Calculations on hexagonal TiIn3C3 in No. 194 with DFT-PBEsol yield a formation energy of 0.8 eV/atom.
With DFT (r2SCAN), we obtain for trigonal LiCuVF6 in No. 149 (remark: doubtful) a formation energy of -2.8 eV/atom.